Simulation summary

crystal; symmetry; case; method; remark; result
alpha-quartz SiO₂; -; Hg on the Si site, net spin 0 μB at charge 0 and 1 μB at charge -1, in a metastable form at charge -1; DD-r2SCAN; "a lower electronic state was found; such values missed their lab check"; "vertical emission energy if radiative (electron capture at charge 0) 0.54 eV; vertical photoionization energy (electron release from charge -1) 9.86 eV; vertical emission energy if radiative (hole capture at charge -1) 0.72 eV; vertical photoionization energy (hole release from charge 0) 10.04 eV"
wurtzite GaN; P63mc; Co on Ga's site, net spin 5 μB at charge +1 and 4 μB at charge 0; DD-r2SCAN; such values missed their lab check; "vertical emission energy if radiative (electron capture at charge +1) 2.90 eV; vertical photoionization energy (hole release from charge +1) 0.79 eV"
monoclinic HfO₂; P2₁/c, No. 14; N–H defect pair (Nᵢ–Hᵢ), net spin 1 μB at charge -1 and 0 μB at charge -2, in a metastable form at charge -2; HISS; "one charge is never the lowest (negative U); the same atoms are lower as another defect; such values missed their lab check"; "vertical emission energy if radiative (electron capture at charge -1) 1.33 eV; vertical photoionization energy (electron release from charge -2) 4.84 eV"
monoclinic ZrO₂; -; Rh on the Zr site, net spin 3 μB at charge +2 and 2 μB at charge +1; DD-r2SCAN; "the same atoms are lower as another defect; such values missed their lab check"; vertical emission energy if radiative (electron capture at charge +2) 3.97 eV
4H-SiC; -; Pd on the Si site, on the hexagonal site of Si, net spin 1 μB at charge +1 and 2 μB at charge 0; DFT-r2SCAN; such energies were too low in their lab check; "vertical emission energy if radiative (electron capture at charge +1) 1.67 eV; vertical photoionization energy (electron release from charge 0) 2.16 eV; vertical emission energy if radiative (hole capture at charge 0) 0.45 eV; vertical photoionization energy (hole release from charge +1) 0.94 eV"
β-Si3N4; P63/m; Pt on Si's site, net spin 1 μB at charge -1 and 0 μB at charge -2; DD-r2SCAN; "the spin is unsure; a lower electronic state was found; such values missed their lab check"; "vertical emission energy if radiative (electron capture at charge -1) 2.33 eV; vertical photoionization energy (electron release from charge -2) 4.13 eV; vertical emission energy if radiative (hole capture at charge -2) 2.82 eV; vertical photoionization energy (hole release from charge -1) 4.63 eV"
HfSiO4; I41/amd; vacancy of Hf, net spin 1 μB at charge -3 and 0 μB at charge -4; DFT-HSE06; "one charge is never the lowest (negative U); such energies were too low in their lab check"; "vertical emission energy if radiative (electron capture at charge -3) 3.74 eV; vertical photoionization energy (electron release from charge -4) 6.21 eV; vertical emission energy if radiative (hole capture at charge -4) 1.03 eV; vertical photoionization energy (hole release from charge -3) 3.50 eV"
monoclinic InGaZnO₄; P2/m, No. 10; H–Sn defect pair (Hᵢ–Sn_Ga), with its cations ordered, net spin 1 μB at charge +1 and 0 μB at charge 0, in a metastable form at charge +1; DFT-r2SCAN; "one charge is never the lowest (negative U); the pair isn't bound at some charges; such energies were too low in their lab check"; "vertical emission energy if radiative (electron capture at charge +1) 0.19 eV; vertical photoionization energy (hole release from charge +1) 1.60 eV"
Si; -; interstitial vanadium, net spin 3 μB at charge +2 and 4 μB at charge +1; HISS; "this level is far from its measurements; such values missed their lab check"; "vertical emission energy if radiative (electron capture at charge +2) 0.78 eV; vertical photoionization energy (electron release from charge +1) 0.81 eV; vertical emission energy if radiative (hole capture at charge +1) 0.61 eV; vertical photoionization energy (hole release from charge +2) 0.64 eV"
zinc-blende SiGe; -; S on the Si site, an ordered alloy, net spin 0 μB at charge +2 and 1 μB at charge +1; HISS; such values missed their lab check; "vertical emission energy if radiative (electron capture at charge +2) 0.67 eV; vertical photoionization energy (electron release from charge +1) 0.74 eV; vertical emission energy if radiative (hole capture at charge +1) 0.61 eV; vertical photoionization energy (hole release from charge +2) 0.68 eV"
Ge; -; Se on a lattice site, net spin 1 μB at charge +1 and 0 μB at charge 0; DFT-r2SCAN; "depends on the cell's size; such energies were too low in their lab check"; "vertical emission energy if radiative (electron capture at charge +1) 0.15 eV; vertical photoionization energy (electron release from charge 0) 0.16 eV; vertical emission energy if radiative (hole capture at charge 0) 0.28 eV; vertical photoionization energy (hole release from charge +1) 0.30 eV"
β-Ga₂O₃; -; Tc on the Ga site, on the Ga site with 6 O neighbours at a mean 2.00 Å, net spin 3 μB at charge +1 and 2 μB at charge 0; DFT-HSE06; "the host also self-traps holes; such energies were too low in their lab check"; vertical emission energy if radiative (hole capture at charge 0) 2.70 eV
α-Al2O3; R-3c; Se on O's site, net spin 0 μB at charge +4 and 1 μB at charge +3; DFT-r2SCAN; "it has rearranged away from the named sites; one charge is never the lowest (negative U); an unsure charge correction; such energies were too low in their lab check"; "vertical emission energy if radiative (electron capture at charge +4) 2.86 eV; vertical photoionization energy (electron release from charge +3) 6.83 eV; vertical emission energy if radiative (hole capture at charge +3) 0.32 eV; vertical photoionization energy (hole release from charge +4) 4.29 eV"
rutile TiO₂; -; Ag on the Ti site, net spin 1 μB at charge 0 and 0 μB at charge -1, in a metastable form at charge 0; HISS; "the spin is unsure; depends on the cell's size; the host also self-traps holes; such values missed their lab check"; "vertical emission energy if radiative (hole capture at charge -1) 0.17 eV; vertical photoionization energy (hole release from charge 0) 2.02 eV"
monoclinic HfZrO₄; Pc, No. 7; Pt on the Hf site, net spin 1 μB at charge -5 and 0 μB at charge -6; HISS; "it has rearranged away from the named sites; one charge is never the lowest (negative U); an unsure charge correction; the host also self-traps holes; such values missed their lab check"; "vertical emission energy if radiative (hole capture at charge -6) 3.88 eV; vertical photoionization energy (hole release from charge -5) 6.11 eV"